clean MgO(100) slab, surface Mg atom (bonded to 3 O, and to F of the adsorbate; 0.6 Å above the adsorbate-free surface's top heavy atom) beside reacted XeF2 (split into Xe (with no bond to the surface) and 2 × F (on Mg)), coverage 0.71 per nm²
functional: HSE06 ΔSCF on r2SCAN+rVV10 geometries
remark: its lab check passed, but had no case like this; other products may be lower
Mg 2p3/2 BE shift from the substrate signal: 1.34 eV